Simulation summary

| Formula | Symmetry | Method | Remark | Theoretical bandgap energy [eV] |
|---|---|---|---|---|
| Sc2WO6 | P42/mnm | HSE06 | - | 3.95 |
| Dy₂VO₅ | Pnma | r2SCAN+U | 4f levels left out | 1.74 |
| TiSn₃O₈ | Immm | HSE06 | - | 3.83 |
| ordered Cs₀.₅K₀.₅ClO₄ | R3̄m | HSE06 | - | 7.88 |
| PtSnSe | P2₁3 | HSE06 | - | 0.79 |
| cubic perovskite AgMgF₃ | - | HSE06 | - | 4.24 |
| Ti₃InH | Pm3̄m | r2SCAN | - | 0.00 |
| BaZrTeO₆ | P3̄1c | HSE06 | - | 4.66 |
| KScSe₂ | R3̄m | r2SCAN | - | 1.75 |
| Mg₃TeO₆ (magnesium orthotellurate) | R3̄ | evGW0 | - | 6.70 |
| Cu₂SiSe₃ | Cc | HSE06 | - | 1.40 |
| CaGa2O4 | Pna21 | r2SCANh | - | 4.69 |